1. BaAuZn2P [I4mm]: DFT-r2SCAN interband contribution to ε2 at 0.5 eV 11, interband contribution to ε2 at 0.75 eV 10, interband contribution to ε2 at 1 eV 7.9, interband contribution to ε2 at 1.25 eV 6.2, interband contribution to ε2 at 1.5 eV 11, interband contribution to ε2 at 2 eV 16
2. Pt5Rh2Mo2 [C2/m]: DFT-r2SCAN interband contribution to ε2 at 0.5 eV 135, interband contribution to ε2 at 0.75 eV 94, interband contribution to ε2 at 1 eV 73, interband contribution to ε2 at 1.25 eV 62, interband contribution to ε2 at 1.5 eV 62, interband contribution to ε2 at 2 eV 48
3. Bi2Sc2Sr2S [I4/mmm]: r2SCAN+rVV10 interband contribution to ε2 at 3 eV 9.8, interband contribution to ε2 at 5 eV 6.4
4. Ga4Cu2NiSr [R-3m]: DFT-r2SCAN interband contribution to ε2 at 3 eV 12, interband contribution to ε2 at 5 eV 8.3